DFT results

In5GaAl3Sb3As6 [P31m] by PET-OMAD-S (machine-learned potential) → formation energy from the elements -0.18 eV/atom